{"formula": "single Co adatom on O-covered Cu(111) (θ_O = 0.25 ML)", "xc": "r²SCAN+rVV10", "remark": "this method missed its lab check on metal adatoms; the adatom is metastable, as it's lower once it enters or rearranges the surface; the added element's arrangement is assumed", "adatom binding energy relative to the free atom (negative = bound) [eV]": -4.472}
{"formula": "a single Co adatom on Ta(110) with Ir in a quarter of its top layer", "xc": "RPBE", "remark": "the same calculation in r2SCAN+rVV10 missed its lab check on metal adatoms; the added element's arrangement is assumed", "adatom binding energy relative to the free atom (negative = bound) [eV]": -4.004}